triclinic W2(HPO4)3(PO4) (P1) by r²SCAN+U -> hull distance 23 meV per atom, density 4.35 g cm⁻³
TlEuMo2O8 (P4/nnc) by r²SCAN -> Tl 6s orbital occupancy per atom 1.9, mean energy of the filled thallium 6s states measured from the valence band edge -2.52 eV, Tl 6p orbital occupancy per atom 0.4, mean energy of the filled thallium 6p states measured from the valence band edge -2.66 eV, Eu 5d orbital occupancy per atom 1.1, mean energy of the filled europium 5d states measured from the valence band edge -3.23 eV
hexagonal PaPtCu (P63/mmc) by r²SCAN -> volume-normalized absorption cross section of a small nanosphere in water (400–700 nm) 11 μm²/μm³, volume-normalized absorption cross section of a small nanosphere in water (700–1350 nm) 4.0 μm²/μm³
monoclinic Sr8PtAu2 (C2/m) by r²SCAN -> atomic volume 42.0 Å3/atom
C18H48Ge5 (R3) by r²SCAN+rVV10 -> atomic volume 9.1 Å3/atom
rhombohedral YScSe2 (R-3m) by HSE06 -> computed band gap 0.00 eV
tetragonal La2Pd3PtAl4 (P-4m2) by r²SCAN -> average partial charge on lanthanum by Bader partitioning 1.57 e, average partial charge on palladium by Bader partitioning -2.23 e, average partial charge on platinum by Bader partitioning -2.28 e, average partial charge on aluminum by Bader partitioning 1.46 e
cubic ordered FrIn0.5Ga0.5Cl3 (Fm-3m) by r²SCAN+rVV10 -> In 5s orbital occupancy per atom 0.9, mean energy of the filled indium 5s states measured from the valence band edge -7.43 eV, In 5p orbital occupancy per atom 1.4, Ga 4s orbital occupancy per atom 1.9, mean energy of the filled gallium 4s states measured from the valence band edge -2.85 eV, Ga 4p orbital occupancy per atom 1.0
NaGaSi2O6 clinopyroxene by r²SCAN -> average partial charge on sodium by Bader partitioning 0.89 e, average partial charge on gallium by Bader partitioning 2.08 e, average partial charge on silicon by Bader partitioning 3.33 e, average partial charge on oxygen by Bader partitioning -1.61 e
orthorhombic YIrSn (Pnma) by r²SCAN -> volume-normalized absorption cross section of a small nanosphere in water (400–700 nm) 16 μm²/μm³, volume-normalized absorption cross section of a small nanosphere in water (700–1350 nm) 7.6 μm²/μm³
BiNbF10 (P-1) by r²SCAN+rVV10 shifted to the HSE06 gap -> n(0) 1.59, ε_inf 2.53, index of refraction at 589 nm 1.61, long-wavelength refractive-index anisotropy 0.066, Δn(589 nm) 0.070, reciprocal dispersive power 39
cubic Tl2CdVF6 (Fm-3m) by r²SCAN+U -> atomic volume 15.9 Å3/atom
orthorhombic Mg3Rh13 (Amm2) by r²SCAN -> density of states at the Fermi energy 1.10 per eV per atom
monoclinic Ba2MgZn2 (C2/c) by r²SCAN -> absorptive part of the interband relative permittivity at 0.5 eV 77, absorptive part of the interband relative permittivity at 0.75 eV 53, absorptive part of the interband relative permittivity at 1 eV 35, absorptive part of the interband relative permittivity at 1.25 eV 28, absorptive part of the interband relative permittivity at 1.5 eV 20, absorptive part of the interband relative permittivity at 2 eV 9.0
orthorhombic Y2Ag3Zn (Fmmm) by r²SCAN -> CIE L* 87, a* value -3, b* 20, chroma (C*_ab) 21
Ca4Mg3Zn (P4/mmm) by r²SCAN -> Ca 3d partial density of states at the Fermi level per eV per Ca atom 0.77, Zn 3d partial density of states at the Fermi level per eV per Zn atom 0.005